Simulation summary

HSE06 hybrid DFT run on tetragonal S3W (P4/ncc) finished: computed minimum direct energy gap = 1.364 eV